DFT results

crystal; system; functional; remark; non-dissociative adsorption energy (negative if bound) [eV]
Si0.5Ge0.5(100), with OH on each dimer's Si and H on its Ge, on alternate sides of the row; "tetrakis(dimethylamido)hafnium adsorbed on a full inhibitor layer of (dimethylamino)trimethylsilane (bound by SiMe3(NMe2) + H* → SiC3H9* + C2H7N; 3.3 per nm²), 1.22 nm² cell"; ωB97M-V//r2SCAN+rVV10; "not checked against measurements; one random arrangement of the alloy"; -0.71
pristine Mo(110); WCl5 adsorbed, slab cell with a surface area of 1.12 nm²; optB88-vdW//r2SCAN+rVV10; not checked against measurements; -5.56